Cu3AsS3Se (Aem2)
functional: PET-OMat-S (machine-learned potential)
transverse speed of sound in a polycrystal: 2.456 km/s
elastic Debye temperature: 304.7 K

Co3Ru4Cu5 (P3m1)
functional: DFT (PBEsol)
transverse speed of sound in a polycrystal: 3.100 km/s
elastic Debye temperature: 450.1 K

CsRbF4 (I41/amd)
functional: PET-MAD-S 1.6 (machine-learned potential)
transverse speed of sound in a polycrystal: 1.555 km/s
elastic Debye temperature: 188.0 K

Fe5Pb (P4/mmm)
functional: DFT (r2SCAN)
transverse speed of sound in a polycrystal: 1.776 km/s
elastic Debye temperature: 245.0 K

RbCuInF6 (P-31m)
functional: SevenNet-0 (machine-learned potential)
transverse speed of sound in a polycrystal: 1.396 km/s
elastic Debye temperature: 175.6 K

Ca2MgTe3 (Immm)
functional: DFT (PBEsol)
transverse speed of sound in a polycrystal: 2.374 km/s
elastic Debye temperature: 254.0 K

Pd4CoNiIn6 (I4/mmm)
functional: DFT (PBEsol)
transverse speed of sound in a polycrystal: 1.973 km/s
elastic Debye temperature: 260.8 K

CaCrCoC2 (I-4m2)
functional: DFT (r2SCAN)
transverse speed of sound in a polycrystal: 3.443 km/s
elastic Debye temperature: 495.4 K

CaTl2I4 (C2/m)
functional: DFT (PBEsol)
transverse speed of sound in a polycrystal: 1.107 km/s
elastic Debye temperature: 107.2 K

Hg2Cd2S2TeSe (P1)
functional: Stillinger-Weber (force field)
transverse speed of sound in a polycrystal: 1.907 km/s
elastic Debye temperature: 209.7 K

ZrTaV4 (Cm)
functional: PET-OMAD-S (machine-learned potential)
transverse speed of sound in a polycrystal: 1.612 km/s
elastic Debye temperature: 219.9 K

ZrTiMn2Co2 (C222_1)
functional: MACE-MPA-0 (machine-learned potential)
transverse speed of sound in a polycrystal: 2.584 km/s
elastic Debye temperature: 363.4 K